Computed values

Formula; Symmetry; Case; Theory; Result
Mg2SnSiO6; R3; -; DFT-PBE; lowest optical phonon at the zone centre (negative if imaginary) 188.7 cm⁻¹
SnPbSr₂O₆; Fm3̄m; -; DFT-PBEsol; energy of formation -1.98 eV/atom
Cu₃Co₃NbTa; P6̄m2; -1.2% (112̄0) biaxial strain; DFT-r2SCAN; strain normal to the (11-20) plane 1.271 %
tetragonal lithium indium oxide; -; +3% equibiaxial strain in (001), other strain components zero; r2SCAN+rVV10; "energy relative to the unstrained cell 18.61 meV/atom; mean in-plane stress, positive in tension 8.856 GPa"